Computed values

| crystal | symmetry | case | theory | remark | result |
|---|---|---|---|---|---|
| alpha-aluminum oxide | - | substitutional Mn impurity at the Al site (Mn_Al), total spin moment of 3 μB in the +1 charge state and 4 μB in the 0 charge state | HSE06 | such values missed their lab check | relaxation energy (charge +1, from the geometry of charge 0) 1.39 eV; Huang Rhys factor (charge +1, from the geometry of charge 0) 19; effective phonon energy (charge +1, along the +1/0 configuration coordinate) 66 meV; relaxation energy (charge 0, from the geometry of charge +1) 1.53 eV; Huang Rhys factor (charge 0, from the geometry of charge +1) 21; effective phonon energy (charge 0, along the +1/0 configuration coordinate) 65 meV |
| 4H-silicon carbide | No. 186 | defect pair of F at an interstitial site and a Si antisite on the C site (F_i–Si_C), at the h site of C, total magnetic moment 1 μ_B for q = 0 and 0 μ_B for q = -1 | r2SCAN | one charge is never the lowest (negative U); such values missed their lab check | relaxation energy (charge 0, from the geometry of charge -1) 0.47 eV; Huang Rhys factor (charge 0, from the geometry of charge -1) 9.7; effective phonon energy (charge 0, along the 0/-1 configuration coordinate) 42 meV; relaxation energy (charge -1, from the geometry of charge 0) 0.64 eV; Huang Rhys factor (charge -1, from the geometry of charge 0) 12; effective phonon energy (charge -1, along the 0/-1 configuration coordinate) 51 meV |
| monoclinic zirconium dioxide | No. 14 | substitutional C impurity at the O site (C_O), at the O site with 4 Zr neighbors (average distance 2.21 Å), spin moment 0 μB in the 0 charge state and 1 μB in the -1 charge state, with the 0 charge state in a metastable structure | HSE06 | one charge is never the lowest (negative U); a lower electronic state was found; such values missed their lab check | relaxation energy (charge 0, from the geometry of charge -1) 1.64 eV |
| HZO (HfZrO4) | No. 7 | defect pair of H at an interstitial site and a substitutional C impurity at the O site (H_i–C_O), O position, neighbour shell 1 Hf + 2 Zr averaging 2.11 Å, spin moment 0 μB at q = +1, 1 μB at q = 0 | HSE06 | a lower electronic state was found; one charge is never the lowest (negative U); from an extrapolated curve; such values missed their lab check | relaxation energy (charge 0, from the geometry of charge +1) 3.21 eV |